First-principles data

Crystal & Space group & Theory & Remark & Result & experiment \\
\hline
cinnabar-type HgSe & - & r2SCAN+rVV10 & - & density 8.89 g/cm³; energy above competing phases -157 meV/atom; cohesive energy 1.98 eV/atom & HgSe (F-43m): cohesive energy 344 kJ/mol (heats of formation); HgSe (tiemannite, F-43m): density 8.39 g/cm³ \\
SnAl2Si2 & #38 & r2SCAN meta-GGA & - & density 3.69 g/cm³; energy above competing phases 66 meV/atom; cohesive energy 3.89 eV/atom; states at Fermi level 0.24 per eV per atom & - \\
NiBF6 & #2 & r2SCAN+U & - & volume 13 Å³/atom & - \\
Cs2TlIn2 & I4/mmm & r2SCAN+rVV10 & - & density 5.93 g/cm³; energy above competing phases -20 meV/atom; cohesive energy 2.14 eV/atom & - \\
Ge2Si3Se5 & #71 & r2SCAN+rVV10 & - & volume 24 Å³/atom & - \\
WVCoN4 & #91 & r2SCAN meta-GGA & - & density 8.09 g/cm³; energy above competing phases 195 meV/atom; cohesive energy 5.61 eV/atom; states at Fermi level 0.34 per eV per atom & - \\
Co2IrSn & I4/mmm & r2SCAN meta-GGA & - & energy of formation 0.1 eV/atom & - \\
Sn3MoO6 & P21/c & r2SCAN+rVV10 & - & density 6.20 g/cm³; energy above competing phases 25 meV/atom; cohesive energy 5.14 eV/atom; states at Fermi level 0.06 per eV per atom & - \\
FeSi3 & #65 & r2SCAN meta-GGA & the magnetic order is undecided & net moment 0.0 μB/atom & - \\
Hf3B & #166 & r2SCAN meta-GGA & - & net moment 0.0 μB/atom & - \\
Al7C & P3 & r2SCAN meta-GGA & - & volume 15 Å³/atom & - \\
TiAl2S4 & #156 & r2SCAN+rVV10 & - & density 2.97 g/cm³; energy above competing phases 66 meV/atom; cohesive energy 4.85 eV/atom; states at Fermi level 0.20 per eV per atom & - \\
MgCa2O3 & #71 & r2SCAN meta-GGA & - & net moment 0.0 μB/atom & - \\
Sr4ON2 & Cmc21 & r2SCAN+rVV10 & - & net moment 0.0 μB/atom & - \\
Co2FeMnY2Si4 & #115 & r2SCAN meta-GGA & the magnetic order is undecided & largest atomic moment 2.56 μB; magnetisation 0.00 T; size of the spin polarisation at Fermi level 0.00 %; lead of parallel spins over the best other order -4 meV per magnetic atom & - \\
Pt3Ge5 & #12 & r2SCAN meta-GGA & - & net moment 0.0 μB/atom & - \\
ScInN & P-3m1 & r2SCAN meta-GGA & - & volume 19 Å³/atom & - \\
Sc3O5 & #2 & r2SCAN meta-GGA & - & net moment 0.0 μB/atom & - \\
WMg3P4 & #15 & r2SCAN+rVV10 & - & volume 17 Å³/atom & - \\
BiZn2Mn2AlTe4 & R3m & HSE06 hybrid DFT & - & calculated band gap 1.4 eV & - \\
AlMnSi2 & #11 & r2SCAN meta-GGA & - & energy of formation -0.2 eV/atom & - \\
MnCo3F12 & #2 & r2SCAN+U & - & shear modulus 35 GPa; Young's modulus 77 GPa & - \\
Cu2WScC & #143 & r2SCAN meta-GGA & - & volume 13 Å³/atom & - \\
Ca3GeS5 & #36 & r2SCAN meta-GGA & - & volume 23 Å³/atom & - \\
GaY2LaO6 & #36 & r2SCAN meta-GGA & - & net moment 0.0 μB/atom & - \\
CoSrN & #63 & r2SCAN meta-GGA & - & volume 18 Å³/atom & - \\
Al3MnLi3O7 & #166 & r2SCAN+U & - & largest atomic moment 3.69 μB; magnetisation 0.00 T; lead of parallel spins over the best other order -438 meV per magnetic atom & - \\
FeCuBaF6 & #14 & r2SCAN+U & - & calculated band gap 0.4 eV & - \\
Al3Au2Si5 & #11 & r2SCAN meta-GGA & - & volume 19 Å³/atom & - \\
In2AuRb & #63 & r2SCAN+rVV10 & - & volume 30 Å³/atom & - \\
MoTi2C3 & #62 & linear response in PBEsol & - & electron-phonon coupling λ 1.01 & - \\
Sb2Se3 & Cmce & SCAN & - & calculated band gap 0.3 eV & Sb2Se3 (Pnma): band gap 1.16 eV (indirect, optical absorption threshold) \\